Compound	Space group	Case	Method	Remark	Result
cubic Fe$_{3}$AlH	No. 221	no spin	DFT (PBEsol)	-	density of states within about 0.4 eV of the Fermi energy 1.713 states/eV per atom; total energy with respect to the ferromagnetically initialised solution 246.4 meV per Fe atom
Hf3Nb2Mo3N8	Pm	-1.5% uniaxial strain along [100]	DFT (r2SCAN)	-	density of states within about 0.4 eV of the Fermi energy 0.359 states/eV per atom
trigonal Ti$_{3}$Ta$_{5}$C$_{4}$	No. 156	-	DFT (PBE)	doubtful: the average over energy may be far from the value at the Fermi level itself, and can even change the other way	density of states within about 0.4 eV of the Fermi energy 0.617 states/eV per atom
hexagonal Be$_{2}$Mn	No. 194	-0.8% biaxial strain in the (0001) plane	DFT (PBE)	-	density of states within about 0.4 eV of the Fermi energy 0.654 states/eV per atom; elastic strain energy 1.637 meV/atom; half-trace of the in-plane stress tensor (compression negative) -3.793 GPa
hexagonal MgCo$_{6}$Ge$_{6}$	No. 191	+1% biaxial strain in the (10-10) plane	DFT (LDA)	-	density of states within about 0.4 eV of the Fermi energy 0.665 states/eV per atom
trigonal WHf$_{2}$SiO$_{8}$	No. 156	at 4 GPa	DFT (PBEsol)	-	density of states within about 0.4 eV of the Fermi energy 0.365 states/eV per atom
monoclinic Ni$_{3}$GeSi$_{2}$	No. 6	+2% uniaxial strain along [001], other dimensions held	DFT (LDA)	-	density of states within about 0.4 eV of the Fermi energy 0.308 states/eV per atom; elastic strain energy 4.466 meV/atom; axial stress under uniaxial loading (tensile positive) 5.795 GPa
orthorhombic TiTaAl$_{2}$	No. 38	-	DFT (LDA)	-	density of states within about 0.4 eV of the Fermi energy 0.652 states/eV per atom
tetragonal Ba$_{2}$FeNbO$_{6}$	No. 123	spins alternating (100) planes	DFT (r2SCAN)	-	density of states within about 0.4 eV of the Fermi energy 0.061 states/eV per atom; highest spin magnetic moment among all atomic sites 4.034 μB
tetragonal Fe$_{6}$CoPd$_{5}$	No. 123	-	DFT (PBEsol)	doubtful	density of states within about 0.4 eV of the Fermi energy 0.773 states/eV per atom
cubic Hf$_{4}$Co$_{7}$Ge$_{6}$	No. 229	-	DFT (LDA)	doubtful: the average over energy may be far from the value at the Fermi level itself, and can even change the other way	density of states within about 0.4 eV of the Fermi energy 0.455 states/eV per atom
rhombohedral Ta$_{3}$Mo$_{3}$Co$_{7}$	No. 160	-	DFT (PBEsol)	-	density of states within about 0.4 eV of the Fermi energy 1.093 states/eV per atom
monoclinic HfZr$_{3}$Ti$_{2}$N$_{6}$	No. 8	+0.5% biaxial strain in the (001) plane	DFT (PBEsol)	-	density of states within about 0.4 eV of the Fermi energy 0.378 states/eV per atom; elastic strain energy 0.951 meV/atom; half-trace of the in-plane stress tensor (compression negative) 2.695 GPa
hexagonal WMo$_{2}$N$_{3}$	No. 194	at 7.5 GPa	DFT (PBEsol)	-	density of states within about 0.4 eV of the Fermi energy 0.440 states/eV per atom
hexagonal Mn$_{5}$Si$_{3}$	No. 193	on the lattice of Nb5Si3	DFT (PBE)	doubtful: the average over energy may be far from the value at the Fermi level itself, and can even change the other way	density of states within about 0.4 eV of the Fermi energy 0.720 states/eV per atom
monoclinic W$_{4}$S$_{3}$Te$_{5}$	No. 6	-	r²SCAN+D3(BJ)	-	density of states within about 0.4 eV of the Fermi energy 0.229 states/eV per atom